DFT results

When InGaZnO$_4$ (space group R3m) doped with 3.1×10²¹ cm⁻³ Ta on 25% of the Ga sites (crystal with Ga and Zn in separate layers, periodic array of neutral dopants, at the undoped r2SCAN lattice, no spin-orbit coupling) is calculated with HSE06 on r2SCAN geometries (remark: not checked against measurements; dopant states pin the Fermi level, so the carrier count is an estimate), the mean energy of the second-lowest majority-spin Ta d level in the conduction band (above the valence band edge) is 5.21 eV, the bottom of the second-lowest majority-spin Ta d level in the conduction band (above the valence band edge) is 5.11 eV, the top of the second-lowest majority-spin Ta d level in the conduction band (above the valence band edge) is 5.25 eV, the filling of the second-lowest majority-spin Ta d level in the conduction band is 2 % and the share on Ta of the second-lowest majority-spin Ta d level in the conduction band is 75 %.